Calculated properties

1. densified SiO2 glass, one CO2 molecule, at one cell's bottleneck, in a ring of 9 Si and 9 O atoms, centred 1.87 Å from the nearest atom of the undisturbed glass, closest contact O to O 2.25 Å, at the transition state: r²SCAN+rVV10 (remark: the glass is a bond-switching model) harmonic wavenumber of the guest with the glass held still (7th highest mode) 220 cm-1, harmonic wavenumber of the guest with the glass held still (8th highest mode) 170 cm-1
2. hydrogenated a-Si containing 10 atomic percent hydrogen (represented by H12Si108), one Ne atom, at one cell's bottleneck, in a ring of 9 Si atoms, centred 2.25 Å from the nearest atom of the undisturbed glass, closest contact Ne to Si 2.47 Å, at the transition state: r²SCAN+rVV10 (remark: a learned potential made the glass) harmonic wavenumber of the guest with the glass held still (highest mode) 350 cm-1, harmonic wavenumber of the guest with the glass held still (2nd highest mode) 330 cm-1
3. organosilica glass (SiCOH) with Si:CH3 = 3:2 (model composition Si27C18O45H54), one CH4 molecule, at rest in the deepest energy well of a single cell, centered 1.04 Å from the closest atom of the undisturbed matrix, with a closest H–H contact of 2.46 Å: r²SCAN+rVV10 (remark: the glass is a bond-switching model) harmonic wavenumber of the guest with the glass held still (7th highest mode) 1320 cm-1, harmonic wavenumber of the guest with the glass held still (8th highest mode) 1320 cm-1, harmonic wavenumber of the guest with the glass held still (9th highest mode) 1310 cm-1, harmonic wavenumber of the guest with the glass held still (10th highest mode) 240 cm-1, harmonic wavenumber of the guest with the glass held still (11th highest mode) 170 cm-1, harmonic wavenumber of the guest with the glass held still (12th highest mode) 150 cm-1
4. carbon-doped oxide (SiCOH) with one CH3 for every three Si (amorphous Si30C10O55H30 model), one HF molecule, single-cell bottleneck, center-to-nearest-atom distance 2.55 Å in the pristine glass, closest approach 2.01 Å between H and O, evaluated at the transition state: r²SCAN+rVV10 (remark: the glass is a bond-switching model; a lower path may be missing) harmonic wavenumber of the guest with the glass held still (highest mode) 3930 cm-1, harmonic wavenumber of the guest with the glass held still (2nd highest mode) 480 cm-1, harmonic wavenumber of the guest with the glass held still (3rd highest mode) 200 cm-1, harmonic wavenumber of the guest with the glass held still (4th highest mode) 100 cm-1, harmonic wavenumber of the guest with the glass held still (5th highest mode) 50 cm-1
5. borophosphosilicate glass (BPSG) with 3 B and 2 P atoms per 14 Si atoms (Si28B6P4O75 cell), one H2O molecule, TS, one cell's bottleneck, 5 Si/1 B/1 P/7 O ring, center 2.12 Å from nearest pristine-glass atom, min. contact 1.91 Å (H–O): r²SCAN+rVV10 (remark: the glass is a bond-switching model; a lower path may be missing) harmonic wavenumber of the guest with the glass held still (highest mode) 3780 cm-1, harmonic wavenumber of the guest with the glass held still (2nd highest mode) 3700 cm-1, harmonic wavenumber of the guest with the glass held still (3rd highest mode) 1620 cm-1, harmonic wavenumber of the guest with the glass held still (4th highest mode) 620 cm-1, harmonic wavenumber of the guest with the glass held still (5th highest mode) 530 cm-1, harmonic wavenumber of the guest with the glass held still (6th highest mode) 290 cm-1